First-principles data

Within GFN1-xTB (tight binding), WNb3S7Se (No. 156) ((0001) in-plane biaxial strain of +1%, no out-of-plane cell relaxation) is found to have an electronic density of states near the Fermi level (within about 0.4 eV) of 0.760 states/eV per atom, an energy relative to the unstrained structure of 1.818 meV per atom and a direction-averaged in-plane stress σip (positive for tension) of 1.519 GPa.
indium scandium oxide (InSc3O6) (No. 8) was studied in SevenNet-l3i5 (machine-learned potential), where its shear modulus (VRH average) equals 46.82 GPa, its E_VRH equals 126.6 GPa, its Poisson's ratio (Hill) equals 0.352, its polycrystalline longitudinal elastic wave velocity vl equals 6.747 km/s, its speed of sound (shear waves, polycrystal) equals 3.223 km/s and its Debye temperature from elastic constants equals 462.1 K.
Within PBE+D3(BJ), AlB7N8 (No. 35) (ε_[001] = -2%, uniaxial) is found to have a harmonic mean of the directional hole effective masses of 2.671 m₀, an energy relative to the unstrained structure of 8.324 meV per atom and an axial stress under uniaxial loading (tensile positive) of -14.01 GPa.
Within SevenNet-0 (machine-learned potential), sodium cobalt manganese oxide (Na2CoMnO4) (No. 164) is found to have a frequency of the lowest Γ-point optical mode (negative values denote imaginary frequencies) of -333.9 cm-1.
Within DFT-LDA, InB2N3 (No. 193) is found to have a mean atomic volume of 11.9 A^3/atom.
Within PBE+D3(BJ), silver indium chloride (AgInCl4) (No. 12) ((100) biaxial strain, ε = +1.5%) is found to have a static εr of 7.5.
Within DFT (PBEsol), lutetium yttrium aluminum oxide (LuYAl2O6) (No. 123) (under 16 GPa pressure) is found to have a relative volume change of -6.213 %.
Within DFT (PBEsol), copper cobalt chromium oxide (CuCo2CrO4) (No. 12) ((001) biaxial strain, ε = +0.5%) is found to have a maximum first-shell bond length around chromium of 1.886 Å and an out-of-plane strain ε⊥ for the (001) orientation of -0.491 %.